{"formula": "the aqueous cleavage of the Si-O bond of Si(CH3)3-OSiH3 (a cluster model of a low-k organosilicate) by water (helped by HF)", "case": "3 further explicit waters, etchant at 1 mol/L, direct path with no adduct", "xc": "r2SCAN-D4/SMD//B3LYP-D4", "remark": "this method missed its lab check", "Gibbs energy barrier at 25 °C (largest rise from the reactants or any minimum reached first) [kJ/mol]": 106.7, "log10 of the Eyring rate per bond in s⁻¹ (25 °C, 1 mol/L of etchant)": -5.9}
{"formula": "silicon–chlorine bond scission in Si(OH)₃-Cl on reaction with HF₂⁻ under aqueous conditions", "case": "extra explicit waters: 3, etchant: 1 M, mechanism: associative", "xc": "DLPNO-CCSD(T)/CBS//B3LYP-D4 plus ωB97M-V/SMD solvation", "remark": "this method missed its lab check", "Gibbs energy barrier at 25 °C (largest rise from the reactants or any minimum reached first) [kJ/mol]": 30.2, "log10 of the Eyring rate per bond in s⁻¹ (25 °C, 1 mol/L of etchant)": 7.5}
{"formula": "water attack on Si(OCH₂CH₃)₃-OCH₂CH₃ with Si–O bond rupture under aqueous conditions", "case": "3 additional explicit water molecules, pure water, direct pathway without an adduct, not the lowest path found", "xc": "PBE0-D3(BJ)/SMD//B3LYP-D4", "remark": "this method missed its lab check", "Gibbs energy barrier at 25 °C (largest rise from the reactants or any minimum reached first) [kJ/mol]": 98.8}
{"formula": "Si-O bond-breaking reaction between the SiON model cluster Si(NH₂)₃-OSiH₃ and water in aqueous solution", "case": "3 further explicit waters, in pure water, a second alternative to the lowest path found, associative path", "xc": "LC-ωPBE-D3(BJ)/SMD//B3LYP-D4", "remark": "this method missed its lab check", "Gibbs energy barrier at 25 °C (largest rise from the reactants or any minimum reached first) [kJ/mol]": 88.5}
{"formula": "aqueous oxidation of the Si-C bond of Si(OSiH3)3-CH3 (a cluster model of a low-k organosilicate) by H2O2 with F⁻", "case": "3 additional explicit water molecules, 1 M preassociated etchant, stepwise oxidation", "xc": "PBE0-D3(BJ)/SMD//B3LYP-D4", "remark": "this method missed its lab check", "Gibbs energy barrier at 25 °C (largest rise from the reactants or any minimum reached first) [kJ/mol]": 141.8, "log10 of the Eyring rate per bond in s⁻¹ (25 °C, 1 mol/L of preassociated etchant)": -12.0}
{"formula": "aqueous Si-Ge scission with HF as the etching species (Si(SiH₃)₂(OH)-GeH₃ cluster for SiGe)", "case": "extra explicit waters: 3, etchant: 1 M, mechanism: associative", "xc": "ωB97M-V/SMD//B3LYP-D4", "remark": "this method missed its lab check; ωB97M-V's barriers for Ge and SiGe are far above those from measured etch rates", "Gibbs energy barrier at 25 °C (largest rise from the reactants or any minimum reached first) [kJ/mol]": 73.2, "log10 of the Eyring rate per bond in s⁻¹ (25 °C, 1 mol/L of etchant)": 0.0, "log10 of the second-order Eyring rate constant per bond in L mol⁻¹ s⁻¹ (25 °C, dilute limit)": 0.0}
{"formula": "wet-etch step in which HF in water breaks the Si-H bond of Si(OH)₃-H", "case": "extra explicit waters: 3, etchant: 1 M, mechanism: associative", "xc": "PBE0-D3(BJ)/SMD//B3LYP-D4", "remark": "this method missed its lab check", "Gibbs energy barrier at 25 °C (largest rise from the reactants or any minimum reached first) [kJ/mol]": 65.7, "log10 of the Eyring rate per bond in s⁻¹ (25 °C, 1 mol/L of etchant)": 1.3}
{"formula": "aqueous cleavage of the Zn-O bond of Zn(OH)(H2O)2-OZn(OH)(H2O)2 (a cluster model of an oxide of In, Ga, Zn or Sn, such as IGZO or ITO) by NH2OH (by its O)", "case": "3 additional explicit waters, etchant concentration 1 mol/L, via initial coordination of the entering group to the metal", "xc": "ωB97M-V/C-PCM//B3LYP-D4", "remark": "this method missed its lab check; the metal has fewer neighbors than in many solids, so may react far more easily than its film; the metal may hold too few waters; ωB97M-V's barriers on metals are below measured ones; forms with a further bridge, which can be much lower, were left out", "Gibbs energy barrier at 25 °C (largest rise from the reactants or any minimum reached first, even off the path) [kJ/mol]": 41.4, "log10 of the Eyring rate per bond in s⁻¹ (25 °C, 1 mol/L of etchant)": 5.5}
{"formula": "breaking of the Zr-O bond by aqueous F⁻ in zirconium silicate modeled as the cluster Zr(OH)₃-OSi(OH)₃", "case": "3 additional explicit waters, etchant concentration 1 mol/L, via initial coordination of the entering group to the metal", "xc": "ωB97M-V/C-PCM//B3LYP-D4", "remark": "this method missed its lab check; the metal has fewer neighbors than in many solids, so may react far more easily than its film; the metal may hold too few waters; ωB97M-V's barriers on metals are below measured ones; forms with a further bridge, which can be much lower, were left out", "Gibbs energy barrier at 25 °C (largest rise from the reactants or any minimum reached first) [kJ/mol]": 60.6, "log10 of the Eyring rate per bond in s⁻¹ (25 °C, 1 mol/L of etchant)": 2.2}
{"formula": "the aqueous cleavage of the Ge-O bond of Ge(OH)3-OSiH3 (a cluster model of SiGe's oxide) by water (helped by NH3)", "case": "3 further explicit waters, etchant at 1 mol/L, associative path", "xc": "ωB97M-V/C-PCM//B3LYP-D4", "remark": "this method missed its lab check", "Gibbs energy barrier at 25 °C (largest rise from the reactants or any minimum reached first) [kJ/mol]": 42.5, "log10 of the Eyring rate per bond in s⁻¹ (25 °C, 1 mol/L of etchant)": 5.3}
{"formula": "Si-C bond oxidation by H₂SO₅(aq) (low-k organosilicate, cluster model SiF₃-CH₃)", "case": "3 additional explicit water molecules, 1 M preassociated etchant, stepwise oxidation", "xc": "ωB97M-V/C-PCM//B3LYP-D4", "remark": "this method missed its lab check; B3LYP-D4 and ωB97M-V disagree, so the saddle may be misplaced; probably too high, as this functional overestimates saddles with a long O-O bond", "Gibbs energy barrier at 25 °C (largest rise from the reactants or any minimum reached first) [kJ/mol]": 180.5, "log10 of the Eyring rate per bond in s⁻¹ (25 °C, 1 mol/L of preassociated etchant)": -18.8}
{"formula": "the aqueous cleavage of the P-O bond of [PH(O)(OH)-OPH(O)2]⁻ by water", "case": "3 further explicit waters, in pure water, direct path with no adduct", "xc": "LC-ωPBE-D3(BJ)/SMD//B3LYP-D4", "remark": "this method missed its lab check", "Gibbs energy barrier at 25 °C (largest rise from the reactants or any minimum reached first) [kJ/mol]": 101.2, "log10 of the Eyring rate per bond in s⁻¹ (25 °C, in pure water)": -4.9}
{"formula": "the aqueous cleavage of the B-O bond of B(OH)F-OSi(OH)3 (a cluster model of borosilicate glass) by OH⁻", "case": "3 further explicit waters, etchant at 1 mol/L, associative path", "xc": "PBE0-D3(BJ)/SMD//B3LYP-D4", "remark": "this method missed its lab check", "Gibbs energy barrier at 25 °C (largest rise from the reactants or any minimum reached first) [kJ/mol]": 64.9, "log10 of the Eyring rate per bond in s⁻¹ (25 °C, 1 mol/L of etchant)": 1.4}
{"formula": "aqueous oxidation of the Si-Si bond of SiF-Si under the dimer of a nine-atom cage cut from Si(100) and capped with H (a cluster model of silicon) by peracetic acid", "case": "with 3 extra water molecules treated explicitly, 1 mol L⁻¹ etchant, oxidation via a multistep mechanism", "xc": "ωB97M-V/C-PCM//B3LYP-D4", "remark": "this method missed its lab check", "Gibbs energy barrier at 25 °C (largest rise from the reactants or any minimum reached first) [kJ/mol]": 90.0, "log10 of the Eyring rate per bond in s⁻¹ (25 °C, 1 mol/L of etchant)": -3.0}
{"formula": "the aqueous cleavage of the Si-B bond of Si(OH)3-BH3⁻ (a cluster model of boron-doped silicon) by OH⁻", "case": "3 further explicit waters, etchant at 1 mol/L, an alternative to the lowest path found, dissociative path", "xc": "ωB97M-V/SMD//B3LYP-D4", "remark": "this method missed its lab check; continuum solvation is poor at so high a charge", "Gibbs energy barrier at 25 °C (largest rise from the reactants or any minimum reached first) [kJ/mol]": 161.5}
{"formula": "oxidation of the Ge–Si bond in the SiGe cluster model Ge(SiH₃)(OH)₂-SiH₃ by HOCl in aqueous solution", "case": "with 3 extra water molecules treated explicitly, 1 mol L⁻¹ etchant, oxidation via a multistep mechanism", "xc": "ωB97M-V/C-PCM//B3LYP-D4", "remark": "this method missed its lab check; ωB97M-V's barriers for Ge and SiGe are far above those from measured etch rates", "Gibbs energy barrier at 25 °C (largest rise from the reactants or any minimum reached first) [kJ/mol]": 66.8, "log10 of the Eyring rate per bond in s⁻¹ (25 °C, 1 mol/L of etchant)": 1.1}
{"formula": "nucleophilic cleavage by F⁻ of the Si–N bond in the Si(NH₂)(OH)₂-N(SiH₃)₂ cluster model of Si3N4 in aqueous media", "case": "extra explicit waters: 3, etchant: 1 M, mechanism: associative", "xc": "ωB97M-V/C-PCM//B3LYP-D4", "remark": "this method missed its lab check; ωB97M-V's Si-N barriers are far below those from measured etch rates", "Gibbs energy barrier at 25 °C (largest rise from the reactants or any minimum reached first) [kJ/mol]": 75.4, "log10 of the Eyring rate per bond in s⁻¹ (25 °C, 1 mol/L of etchant)": -0.4}
{"formula": "OH⁻ attack on Si(SiH₃)(SnH₃)(OH)–H (molecular model of SiGeSn) in water with rupture of the Si–H bond", "case": "3 extra explicit H2O, [etchant] = 1 M, associative alternative to the lowest pathway found", "xc": "PBE0-D3(BJ)/SMD//B3LYP-D4", "remark": "this method missed its lab check", "Gibbs energy barrier at 25 °C (largest rise from the reactants or any minimum reached first) [kJ/mol]": 61.2}
{"formula": "Si–Si bond-breaking reaction in H2O solution between the HF₂⁻ anion and an edge SiHF-Si unit of the H-saturated Si10 cage representing a silicon (100) facet", "case": "3 extra explicit H2O, [etchant] = 1 M, associative alternative to the lowest pathway found", "xc": "LC-ωPBE-D3(BJ)/SMD//B3LYP-D4", "remark": "this method missed its lab check; rough, as a constrained structure stands in for a saddle", "Gibbs energy barrier at 25 °C (largest rise from the reactants or any minimum reached first) [kJ/mol]": 90.2}
{"formula": "Si-C bond-breaking step in the aqueous etch of Si(OH)₃-CH₃ (cluster model of an organosilicate low-k dielectric) by water aided by ethylenediamine", "case": "extra explicit waters: 3, etchant: 1 M, mechanism: associative", "xc": "PBE0-D3(BJ)/SMD//B3LYP-D4", "remark": "this method missed its lab check", "Gibbs energy barrier at 25 °C (largest rise from the reactants or any minimum reached first) [kJ/mol]": 151.0, "log10 of the Eyring rate per bond in s⁻¹ (25 °C, 1 mol/L of etchant)": -13.7}
{"formula": "hydrolysis of the B–O bond in the B₂O₃ cluster model B(OH)₂-OB(OH)₂ by H2O in aqueous solution", "case": "microsolvated by 3 additional waters, in pure water, associative channel", "xc": "ωB97M-V/SMD//B3LYP-D4", "remark": "this method missed its lab check", "Gibbs energy barrier at 25 °C (largest rise from the reactants or any minimum reached first) [kJ/mol]": 49.0, "log10 of the Eyring rate per bond in s⁻¹ (25 °C, in pure water)": 4.2}
{"formula": "the aqueous cleavage of the Sn-O bond of Sn(OH)3-OIn(OH)2(H2O) (a cluster model of an oxide of In, Ga, Zn or Sn, such as IGZO or ITO) by HCl", "case": "3 further explicit waters, etchant at 1 mol/L, its parts already together, a path on which the metal first binds the new group", "xc": "PBE0-D3(BJ)/SMD//B3LYP-D4", "remark": "this method missed its lab check; the metal has fewer neighbors than in many solids, so may react far more easily than its film; the metal may hold too few waters; ωB97M-V's barriers on metals are below measured ones; forms with a further bridge, which can be much lower, were left out", "Gibbs energy barrier at 25 °C (largest rise from the reactants or any minimum reached first) [kJ/mol]": 56.6, "log10 of the Eyring rate per bond in s⁻¹ (25 °C, 1 mol/L of preassociated etchant)": 2.9}
{"formula": "aqueous oxidation of the Si-H bond of Si(OH)-H on an edge of a ten-atom cage cut from silicon and capped with H, as on a (100) face (a cluster model of silicon) by H2O2", "case": "extra explicit H2O: 3, etchant: 1 mol/L, path: alternative to lowest found, mechanism: multistep oxidation", "xc": "r2SCAN-D4/SMD//B3LYP-D4", "remark": "this method missed its lab check", "Gibbs energy barrier at 25 °C (largest rise from the reactants or any minimum reached first) [kJ/mol]": 100.5}
{"formula": "aqueous Ge-Si scission with HF as the etching species (GeH(OH)₂-SiH₃ cluster for SiGe)", "case": "extra explicit waters: 3, etchant: 1 M, mechanism: associative", "xc": "r2SCAN-D4/SMD//B3LYP-D4", "remark": "this method missed its lab check; ωB97M-V's barriers for Ge and SiGe are far above those from measured etch rates", "Gibbs energy barrier at 25 °C (largest rise from the reactants or any minimum reached first) [kJ/mol]": 146.3, "log10 of the Eyring rate per bond in s⁻¹ (25 °C, 1 mol/L of etchant)": -12.8}